compound  symmetry  method  energy of formation [eV/atom]  experiment
AcBe₂O₅Sm  P2₁/c  DFT-r2SCAN  -3.33  -
Ga₃InSe₄  P3m1  r²SCAN+rVV10  -0.65  -
O₉ScV₃  C2/c  r²SCAN+rVV10  -2.80  -
As₂CuFeSr  Cccm  DFT-r2SCAN  -0.64  -
Ag₂SiTe₄Zn  I-42m  DFT-r2SCAN  -0.20  -
Ga₂Sb₂Te₅  P-3m1  r²SCAN+rVV10  -0.25  -
Be3V2O8  R3  DFT-r2SCAN  -2.67  -
HfO (hafnium(II) oxide)  P-62m  DFT-r2SCAN  -2.79  -
CaH₂ (calcium dihydride)  Fm-3m  HSE06+D3  -0.66  CaH2 (Pnma): formation enthalpy -186.2 kJ/mol (298 K)
Ba₃GeO₄  Pmn2₁  DFT-HSE06  -2.28  -
GaLaPr₄  P4/mmm  DFT-r2SCAN  -0.20  -
O₆RbSbW  Ima2  DFT-r2SCAN  -2.08  -